{"compound": "cubic NiCu2", "space_group": "Fm-3m", "method": "GGA-PBEsol", "min. optical phonon freq. at Γ (imag. as negative) [1/cm]": 190.8}
{"compound": "tetragonal Mn6PbGaC2", "space_group": "P4/mmm", "method": "GGA-PBE", "density ρ [g/cm³]": 8.857, "mean nearest-neighbor separation [Å]": 2.096, "lattice parameter a [Å]": 3.874, "lattice parameter c [Å]": 7.878, "⟨dNN⟩ (Pb site, 12-fold coordination) [Å]": 2.841}
{"compound": "tetragonal LiMnPO4", "space_group": "I-4", "method": "PBE+U", "calculated VBM–CBM gap [eV]": 3.45}
{"compound": "cubic Cs2CdPbBr6", "space_group": "Fm-3m", "system": "-2% equibiaxial strain in (001)", "method": "LAK", "calculated VBM–CBM gap [eV]": 2.51}